DFT results

compound  space group  method  result
BaMgPd2O6 (barium magnesium palladium oxide)  P-31m, no. 162  r²SCAN  cell volume per atom 14.6 Å3/atom
TaW2As3 (tantalum tungsten arsenide)  P-6m2, no. 187  r2SCAN+rVV10  bulk modulus 209 GPa